First-principles data

| Compound | Symmetry | Case | Theory | Remark | Defect formation energy [eV] |
|---|---|---|---|---|---|
| GeSiO4 | Pc | neutral O vacancy (site 4 of 4), 24-atom cell, from the pure elements | SevenNet-0 (machine-learned potential) | - | 4.2 |
| BiTaN2S | P-6m2 | neutral N vacancy (4-fold site), 30-atom cell, from the pure elements | r2SCAN | - | 0.4 |
| Al2Cu | P-3m1 | neutral Al vacancy, under +2% of biaxial strain in the (0001) plane ({111} on the underlying cubic axes), 27-atom cell, Al-rich | SCAN | doubtful: it includes the strain energy of another functional's geometry | 1.5 |
| SiGe | P1 | neutral Ge vacancy (site 6 of 6), 24-atom cell, Ge-rich | PBEsol | - | 2.3 |
| ordered Hf0.2Zr0.8N | R-3m, rhombohedral | neutral V(Zr) (site 1 of 2), pure-element reservoirs, 30-atom supercell | PBE | - | 3.0 |
| PdAu | R-3m, rhombohedral | neutral V(Au), Au-rich limit, 32-atom supercell | PBEsol | - | 1.4 |
| Mg2FeClBr5 | P3m1, trigonal | neutral V(Mg) (next to 6 Br), pure-element reservoirs, 36-atom supercell | rVV10 | - | 5.7 |
| ordered Si2.5Ge1.5C | Cm, monoclinic | neutral V(Si) (site 4 of 5), pure-element reservoirs, 30-atom supercell | PBEsol | doubtful: a label or description may not fit the structure that was computed | 1.5 |
| CuPt-ordered Ga0.5In0.5As | R3m, rhombohedral | neutral In(i), pure-element reservoirs, 28-atom supercell | PBEsol | doubtful | 2.6 |
| Zn2SiGeAs4 | I-4, tetragonal | neutral Si(Ge), pure-element reservoirs, 40-atom supercell | PBE+D3 | doubtful: it includes the strain energy of another functional's geometry | -0.1 |
| Pt4CuAl10 | I4/mmm, tetragonal | neutral V(Al) (site 2 of 3), pure-element reservoirs, 30-atom supercell | PBE | - | 2.4 |
| NbSi2 (niobium disilicide) | P3212, trigonal | neutral N(i), Nb-rich limit, 27-atom supercell | r2SCAN | doubtful: it includes the strain energy of another functional's geometry | 1.3 |